Calculated properties

At the DD-RSH-CAM level, the Be_{Al} defect in rhombohedral AlF3 shows a distance from the Be atom to its nearest neighbour, F (charge +3) of 1.41 Å, a displacement of the Be atom from the lattice site (charge +3) of 2.19 Å, a distance from the Be atom to its nearest neighbour, F (charge +1) of 1.48 Å, a displacement of the Be atom from the lattice site (charge +1) of 0.66 Å, a distance from the Be atom to its nearest neighbour, F (charge 0) of 1.50 Å and a displacement of the Be atom from the lattice site (charge 0) of 0.37 Å.